{"formula": "Y2Sc2InN5", "sg": "R3m", "case": "-0.75% uniaxial strain parallel to [0001]", "xc": "DFT-PBEsol", "theoretical Eg^dir [eV]": 1.157}
{"formula": "ordered Sn0.125Si0.375Ge0.5", "sg": "P-4m2", "case": "-0.8% uniaxial strain parallel to [001]", "xc": "GFN1-xTB (tight binding)", "energy difference ΔE with respect to the unstrained lattice [meV/atom]": 0.304, "uniaxial stress (tension positive) [GPa]": -0.499}
{"formula": "NaSr2O6Br", "sg": "Fm-3m", "xc": "MACE-MPA-0 (machine-learned potential)", "lowest optical phonon frequency at Γ (imaginary shown as negative) [cm⁻¹]": -85.86}
{"formula": "Mn2CoNi", "sg": "Fm-3m", "case": "under 6 GPa pressure", "xc": "PET-OMat-S (machine-learned potential)", "cell volume per atom [Å3/atom]": 11.7}
{"formula": "ordered HgS0.5Se0.5", "sg": "P3m1", "xc": "DFT-PBE", "lowest optical phonon frequency at Γ (imaginary shown as negative) [cm⁻¹]": 22.82}
{"formula": "ordered AlSb0.25P0.25As0.5", "sg": "Pm", "case": "biaxially strained by -3% in the (001) plane", "xc": "DFT-r2SCAN", "energy difference ΔE with respect to the unstrained lattice [meV/atom]": 23.01, "mean biaxial stress (tension positive) [GPa]": -5.372}
{"formula": "W2Sn2S7Se", "sg": "Cm", "xc": "rev-vdW-DF2", "theoretical Eg [eV]": 0.00}
{"formula": "ordered Sc0.8Al0.2N", "sg": "R-3m", "xc": "rSCAN", "remark": "doubtful: it includes the strain energy of another functional's geometry", "formation energy [eV per atom]": -2.03}